Simulation summary

| compound | symmetry | method | mean distance d_avg of the 6 nearest atoms from the Hf site [Å] |
|---|---|---|---|
| HfO8SiSn2 | C2/m, #12 | r2SCAN | 2.084 |
| Hf2TiTe6 | C2/m | r2SCAN+rVV10 | 2.868 |
| CaF6Hf | C2/m, #12 | PBEsol | 2.001 |
| As2BaHfO8 | C2/m, #12 | HSE06 | 2.056 |
| HfO8Si2Sn | C2/m, #12 | r2SCAN | 2.053 |
| HfNb3S8 | C2/m, #12 | r2SCAN+D3(BJ) | 2.513 |
| HfPt2S6 | C2/m, #12 | r2SCAN+D3(BJ) | 2.536 |